Calculated properties

| compound | space group | system | method | remark | result |
|---|---|---|---|---|---|
| tetragonal In<sub>2</sub>AuAg | P4/mmm | at 10 GPa | r2SCAN meta-GGA | doubtful | average Fermi velocity 10.79 10⁵ m/s |
| tetragonal Zn<sub>3</sub>AuSc<sub>4</sub> | P4/mmm | - | AM05 | - | near-Fermi-level density of states (DOS, window half-width ≈ 0.2 eV) 0.761 states/eV per atom |